Computed values

Within GGA-PBEsol, VNb in P21/m is found to have an average V-site bond length (14 nearest neighbors) of 2.878 Å.

Sc2InAl2N5 in R3m was studied in B3LYP, where its calculated direct gap E_g,dir equals 3.328 eV.